Computed values

r2SCAN predicts that InP (F-43m) with Mg on 6.25% of the In sites (1.2×10²¹ cm⁻³) (periodic array of neutral dopants, at the undoped r2SCAN+rVV10 lattice, no spin-orbit coupling) (remark: not checked against measurements) has a relative band velocity at EF (doped/undoped, with the dopant-array band-folding correction) of 0.94, a spectral weight retained by the unfolded band at EF of 95 %, a magnesium admixture in the band at the Fermi energy of 0.7 % and a projected weight of the undoped band on the atom to be replaced, at the Fermi surface of 1.7 %.

r2SCAN with semicore states predicts that an O atom (bonded to 1 Ga and 2 Zn at 1.82 to 2.07 Å) in underdense amorphous InGaZnO4 of density 5.24 g/cm³ (quenched, defect-free, sample ID 6) (remark: such values missed their lab check; a learned potential made the glass) has a ¹⁷O quadrupole coupling C_Q (eQV_zz/h) of 4.57 MHz.